LiCu₂VO₄ (I4̄), temperature: 900, carriers: electrons, doping: 19 by DFT-r2SCAN -> ε_inf specified in the AMSET settings 7.8, DC dielectric constant specified in the AMSET settings 11.2, effective POP energy 54 meV, longitudinal elastic stiffness given to AMSET 126 GPa
Sc₂GeI₂ (R3̄m) by perturbation theory (r2SCAN) -> ε_inf specified in the AMSET settings 11.9
BaCdTe2 (I4/mcm), temperature: 300, carriers: electrons, doping: 19 by DFT-r2SCAN -> ε_inf specified in the AMSET settings 8.0
Au₃NbTe₄ (P4̄3m), temperature: 300, bands: hse06, carriers: electrons, doping: 19 by perturbation theory (r2SCAN) -> ε_inf specified in the AMSET settings 9.7
BiScBr₆ (R3), temperature: 300, bands: hse06, carriers: holes, doping: 19 by perturbation theory (r2SCAN) -> ε_inf specified in the AMSET settings 4.3
ZnICl (P4₂/nmc), temperature: 300, bands: hse06, carriers: holes, doping: 19 by perturbation theory (r2SCAN) -> ε_inf specified in the AMSET settings 3.6
La2O2Te (I4/mmm), temperature: 300, bands: hse06, carriers: holes, doping: 19 by perturbation theory (r2SCAN) -> ε_inf specified in the AMSET settings 6.2
CaHI (P4/nmm) by DFT-r2SCAN -> ε_inf specified in the AMSET settings 4.2, valence-band deformation potential 2.6 eV, peak p-type ZT at 300 K with an assumed lattice thermal conductivity 0.12, hole drift mobility along the second-best axis at T = 300 K from AMSET 8 cm2/V·s, fraction of hole scattering due to polar phonons in the pure crystal at 300 K 97 %, electrical conductivity σ computed with AMSET for 10¹⁹ cm⁻³ hole doping at 300 K 39 S/cm
RbKSn₂O₃ (R3̄m), temperature: 300, carriers: holes, doping: 19 by DFT-r2SCAN -> ε_inf specified in the AMSET settings 4.6, effective POP energy 17 meV, longitudinal elastic stiffness given to AMSET 62 GPa
CaO (P63/mmc), temperature: 300, bands: hse06, carriers: holes, doping: 19 by perturbation theory (r2SCAN) -> ε_inf specified in the AMSET settings 3.5
CuGaSeS (I2₁2₁2₁) by perturbation theory (r2SCAN) -> ε_inf specified in the AMSET settings 8.4
AgI-IV by perturbation theory (r2SCAN) -> ε_inf specified in the AMSET settings 5.1
KNa2Cu3As2 (R-3m), temperature: 600, bands: hse06, carriers: electrons, doping: 20 by perturbation theory (r2SCAN) -> ε_inf specified in the AMSET settings 10.7
AlSn₂TaO₆ (R3), temperature: 300, carriers: holes, doping: 19 by DFT-r2SCAN -> ε_inf specified in the AMSET settings 4.6
Bi₂S₃ (P6₃mc), temperature: 300, bands: hse06, carriers: electrons, doping: 19 by perturbation theory (r2SCAN) -> ε_inf specified in the AMSET settings 11.3
KAg2Cl3 (Immm) by DFT-r2SCAN -> ε_inf specified in the AMSET settings 3.5, valence-band deformation potential 3.0 eV, fraction of hole scattering due to polar phonons in the pure crystal at 300 K 93 %
PX-phase PbTiO₃, temperature: 300, bands: hse06, carriers: holes, doping: 19 by perturbation theory (r2SCAN) -> ε_inf specified in the AMSET settings 5.4
MgAl₂Se₄ (R3̄m) by perturbation theory (r2SCAN) -> ε_inf specified in the AMSET settings 5.2
Cu₃NbPdTe₄ (P4̄3m), temperature: 300, bands: hse06, carriers: electrons, doping: 19 by perturbation theory (r2SCAN) -> ε_inf specified in the AMSET settings 13.8
YHSe (P6̄m2) by perturbation theory (r2SCAN) -> ε_inf specified in the AMSET settings 7.8
antifluorite Li₂S (Fm3̄m) by perturbation theory (r2SCAN) -> ε_inf specified in the AMSET settings 3.6